Simulation summary

- freestanding Hf$_{0.5}$Zr$_{0.5}$O$_{2}$ membrane with (001) faces and 3 cation layers, derived from the tetragonal P42/nmc polymorph, indexed on a 3.6 × 3.6 × 5.2 Å cell, Hf and Zr in alternate planes, bare: HSE06 on r2SCAN+rVV10 geometries (remark: this method missed its lab check; the k-mesh can miss a band edge) mean bulk-based ionization potential (IP) of the top and bottom surfaces 8.71 eV
- Rh (Fm$\bar{3}$m, cubic), vanadium on a lattice site: PBEsol + defect scattering theory dρ_0/dc (c → 0) 2.18 μΩ cm per at.%
- lutetium and tantalum co-doped tetragonal-phase HfO$_{2}$ (P42/nmc), at 3.12% and 3.12% of cation sites, respectively, stress-free, one quasi-random Hf30LuTaO64 cell: r2SCAN+rVV10 (remark: the cell is held, and may deform if free) mean Born dynamical charge of Lu 3.93 e, mean Born dynamical charge of Hf 5.28 e, mean Born dynamical charge of Ta 6.10 e, mean Born dynamical charge of O -2.63 e
- gas-phase dissociative electron attachment e⁻ + GaH2(NHMe) → GaH(NHMe) + H⁻: r2SCAN-D4//ωB97X-D3(BJ) (remark: not checked against measurements) thermochemical threshold at 0 K 2.69 eV